First-principles data

r2SCAN+U+rVV10 fit to orders, Monte Carlo gives Cl6FeLiTl2 (P4/mbm, #127) (transition: Néel) a T_N from exchange constants fitted to spin-configuration energies of 225 K. r2SCAN+U fit to orders, Monte Carlo predicts that F5Fe2OTl (Immm, #71) has a T_N from exchange constants fitted to spin-configuration energies of 434 K. r2SCAN fit to orders, Monte Carlo gives CMn2N2O (C2, #5) (transition: Néel) a T_N from exchange constants fitted to spin-configuration energies of 320 K. r2SCAN+U fit to orders, Monte Carlo predicts that CoCs2F6Pd (P4/mmm, #123) has a T_N from exchange constants fitted to spin-configuration energies of 534 K.